First-principles data

## a Si vacancy near the interface of SiO2 on Si0.75Ge0.25(001) strained to Si, 2.0 Å into the Si0.75Ge0.25 from interface 2, at a site bonded to 4 Si
HSE06 results
remark: one site in one model; the defect moves or rebonds away from this site; includes a wider rearrangement of the stack; not converged with the cell's size; this method missed its lab check
effective correlation energy U (charge -1): -0.14 eV

## interstitial H near the interface of pseudomorphic Si on Si0.75Ge0.25(001), Si0.75Ge0.25, 8.2 Å from interface 1, bonding to Si: 2 at charge +1, 1 at charge -1
HISS results
remark: one site in one model; the same calculation in HSE06 missed its lab check
effective correlation energy U (charge 0): -0.44 eV

## N on O's site in amorphous In-Ga oxide (In:Ga = 3:1), at an O site originally bonded to Ga at 1.84 Å, Ga at 1.88 Å, In at 2.18 Å
HSE06 (relaxed in HSE06) results
remark: a learned potential made the glass; not checked against measurements, and a related check on crystals missed; one site in one model
effective correlation energy U: -0.30 eV

## threefold-coordinated Si atom bonded to two Si and one O, close to the interface of ZrO2/SiO2 on Si(001), 0.5 Å from the bottom SiO2/Si(001) interface (interface 4), on the Si side
r2SCAN results
remark: one site in one model; the same calculation in HSE06 failed its lab check
effective correlation energy U (charge 0): 0.86 eV

## interstitial H near the interface of amorphous Al2O3 on amorphous InGa3Zn2O8, 0.6 Å into the amorphous InGa3Zn2O8 from interface 1, bonded to 1 O at charge +1, bonded to 1 Zn at charge -1
HSE06 results
remark: one site in one model; this method missed its lab check
effective correlation energy U (charge 0): -3.84 eV

## O at an interstitial site in a-Ga2O3, where at net charge 0 the defect is a peroxide dumbbell, its two O ends bound to Ga at 1.95/1.97 Å and 1.91/2.03 Å respectively
DD-PBE0 results
remark: a learned potential made the glass; not checked against measurements, and a related check on crystals missed; a single hole may be bound too weakly; one site in one model
effective correlation energy U: -0.57 eV

## N on O's site in amorphous In-Zn oxide (In:Zn = 5:1), at an O site originally bonded to In at 2.04 Å, In at 2.11 Å, In at 2.15 Å
HSE06 (relaxed in HSE06) results
remark: a learned potential made the glass; not checked against measurements, and a related check on crystals missed; one site in one model
effective correlation energy U: 0.61 eV

## interstitial O in amorphous In-Ga-Zn-O with an In:Ga:Zn atomic ratio of 5:1:3, at a site where it rests at charge 0 as a peroxide ion, with O bonded to In at 2.15 Å, In at 2.15 Å, Ga at 2.33 Å, and O bonded to Ga at 1.91 Å, In at 2.51 Å
HSE06 results
remark: a learned potential made the glass; not checked against measurements, and a related check on crystals missed; a single hole may be bound too weakly; one site in one model
effective correlation energy U: -0.61 eV

## N_O in amorphous In-Ga-Zn-O (In:Ga:Zn = 2:1:1), oxygen site, original nearest neighbors: Zn 1.97 Å, In 2.16 Å, In 2.18 Å, In 2.26 Å
DD-PBE0 results
remark: a learned potential made the glass; not checked against measurements, and a related check on crystals missed; a single hole may be bound too weakly; one site in one model
effective correlation energy U: 0.07 eV

## O_i in a melt-quenched a-InGaZnO4 model, dT/dt = -3 K/ps during the quench, at a site where it rests at charge 0 as a peroxide ion, with O bonded to In at 2.19 Å, In at 2.22 Å, Zn at 2.26 Å, and O bonded to Ga at 2.10 Å, Zn at 2.11 Å
HISS results
remark: a learned potential made the glass; not checked against measurements, and a related check on crystals missed; a single hole may be bound too weakly; one site in one model
effective correlation energy U: -0.70 eV

## oxygen vacancy near the a-HfO2/a-In3GaZn2O8 interface, at a depth of 0.5 Å in amorphous In3GaZn2O8 from interface 1, with 1 Ga, 1 Hf and 1 Zn nearest neighbors
TASK results
remark: one site in one model; a lower structure may be missing; the same calculation in HSE06 missed its lab check
effective correlation energy U (charge +1): -1.33 eV

## near-interface O vacancy in the nitrided SiO2/4H-SiC system on the polar (0001) and (000-1) faces, nitrided SiO2/4H-SiC(0001) interface 1 (Si face), 0.9 Å into the a-SiO2, site coordinated by 2 Si
r2SCAN results
remark: one site in one model; the same calculation in HSE06 missed its lab check
effective correlation energy U (charge +1): -0.27 eV